First-principles data

We ran r2SCAN on OsGd₂O₇ in Cmcm and found that its CBM effective mass is 4.21 m₀.
When TaCs₂OI₅ in I4mm is calculated with r2SCAN+rVV10, the CBM effective mass is 1.04 m₀.
We ran r2SCAN+U on rhombohedral La2NiMnO6 in R-3 and found that its CBM effective mass is 1.29 m₀.
We ran r2SCAN on dysprosium tantalate in P2/c and found that its CBM effective mass is 1.87 m₀.
When Ca2CdP2 in Cmc21 is calculated with r2SCAN, the CBM effective mass is 0.46 m₀.
When HfMoO₇Se in P1 is calculated with r2SCAN+D4, the CBM effective mass is 3.72 m₀.
When CdLaCsTe₃ in Cmcm is calculated with r2SCAN, the CBM effective mass is 0.55 m₀.
We ran r2SCAN+rVV10 on BiCaO₂Br in I4mm and found that its CBM effective mass is 0.40 m₀.
We ran r2SCAN+rVV10 on Th₃Bi₄O₈S₄ in I4/mmm and found that its CBM effective mass is 0.24 m₀.